Computed values

Task: estimate the r2SCAN+rVV10 result for C15H8O4 [P-1, triclinic].
Answer: calculated E_g (direct) 1.76 eV

Q: What does hybrid DFT (HSE06) give for C4H5N3BrCl [P-1, triclinic]?
A: The calculated E_g (direct) is 3.38 eV and the calculated E_gap with SO coupling is 3.35 eV.

Task: estimate the hybrid DFT (HSE06) result for SrBiAuTe3 [P2_1/m, monoclinic].
Answer: calculated E_g (direct) 1.17 eV, calculated E_gap with SO coupling 0.26 eV and calculated smallest same-k valence-to-conduction gap with SOC 0.36 eV

Task: estimate the hybrid DFT (HSE06) result for SrSmCuSe3 [Cmcm, orthorhombic] (remark: 4f levels left out).
Answer: calculated E_g (direct) 2.06 eV

Q: What does hybrid DFT (HSE06) give for CaCuCo2F8 [Cmmm, orthorhombic]?
A: The calculated E_g (direct) is 3.33 eV.

Task: estimate the DFT (r2SCAN) result for Ca4PS2Br [P2/m, monoclinic].
Answer: calculated E_g (direct) 1.03 eV

Task: estimate the r2SCAN+rVV10 result for (C2H6OS)(CHBr3) [Cc, monoclinic].
Answer: calculated E_g (direct) 3.42 eV

Q: What does hybrid DFT (HSE06) give for Na2AgPuBr8 [P2/m]?
A: The calculated E_g (direct) is 0.91 eV.